crystal; symmetry; system; method; remark; γ_surf [J/m²]
SrCa7Zn24O32 (strontium calcium zinc oxide); P1, No. 1; (-111) surface; r2SCAN meta-GGA; -; 0.80
KBS2 (potassium metathioborate); R-3c, No. 167; (10-11) surface; r2SCAN meta-GGA; -; 0.19
intermetallic AcAu4Zn6; P-6m2, No. 187; (21-30) surface; r2SCAN meta-GGA; -; 1.05
intermetallic MoNi9Zn2; P4/mmm, No. 123; (100) surface; r2SCAN meta-GGA; -; 2.46
ordered GeTe0.75Se0.25; R3m, No. 160; (10-14) surface; r2SCAN+rVV10; -; 0.36
BaCu2Ga; R-3m; (0001) surface; r2SCAN+rVV10; -; 0.91
Sr2ZnSi3; Fmmm; (111) surface; r2SCAN meta-GGA; -; 0.71
intermetallic HfMoTc; Imma, No. 74; (013) surface; r2SCAN meta-GGA; -; 2.81
ordered Sb2Se2.625S0.375; P-1, No. 2; (1-12) surface; r2SCAN+rVV10; -; 0.28
intermetallic YHf3; Pm-3m, No. 221; (110) surface; r2SCAN meta-GGA; -; 1.58
Y3CBi; Pm-3m, No. 221; (310) surface; r2SCAN meta-GGA; -; 0.99
BaLi2SiS4; I-42m, No. 121; (110) surface; r2SCAN meta-GGA; -; 0.52
HfNbC (hafnium niobium carbide); Pmn21, No. 31; (012) surface; r2SCAN meta-GGA; -; 2.53
Nd5Co2O12 (neodymium cobalt oxide); C2/m, No. 12; (11-1) surface; r2SCAN meta-GGA; -; 0.94
NaCl-type PaAs; -; (100) surface; r2SCAN meta-GGA; -; 1.11
intermetallic Y3Cu2Al7; R-3m, No. 166; (02-21) surface; r2SCAN meta-GGA; -; 1.38
ZnCu2SiTeS3; Cm, No. 8; (110) surface; r2SCAN meta-GGA; -; 0.44
intermetallic Co2Ni13; P-1, No. 2; (2-10) surface; r2SCAN meta-GGA; -; 2.17
intermetallic YZrPd6; P4/mmm, No. 123; (113) surface; r2SCAN meta-GGA; -; 1.80
Sr2GeO4 (strontium orthogermanate); Pna21, No. 33; (010) surface; r2SCAN meta-GGA; -; 0.95
PbTiO4 (lead titanium oxide); P2/c, No. 13; (010) surface; r2SCAN meta-GGA; -; 0.91
Tl2ZrTe3; P21/m; (101) surface; r2SCAN+rVV10; perhaps lowered by a distortion; 0.36
Cu2SrSiSe4; I222, No. 23; (001) surface; r2SCAN meta-GGA; -; 0.31
Gd11BiAl20O48 (gadolinium bismuth aluminum oxide); F222, No. 22; (001) surface; r2SCAN meta-GGA; may be polar; 2.02
NbMoB (niobium molybdenum boride); Cmcm, No. 63; (151) surface; GGA-PBEsol; -; 3.35
intermetallic Ca2Al7; R-3m, No. 166; (11-26) surface; r2SCAN meta-GGA; -; 0.91
Ca2GdO3 (calcium gadolinium oxide); Immm, No. 71; (103) surface; r2SCAN+rVV10; -; 0.82
HfTa3C2 (hafnium tantalum carbide); P-3m1, No. 164; (10-12) surface; r2SCAN meta-GGA; -; 2.95
BiPdSe (bismuth palladium selenide); P213, No. 198; (210) surface; RPBE; -; 0.40
Mg2V2O7 (magnesium pyrovanadate); C2/c, No. 15; (11-2) surface; r2SCAN meta-GGA; perhaps lowered by a distortion; 0.81
Ra5YO6 (radium yttrium oxide); C2/m, No. 12; (111) surface; r2SCAN meta-GGA; -; 0.32
ZnCaSi2O6 clinopyroxene; -; (010) surface; r2SCAN meta-GGA; -; 0.95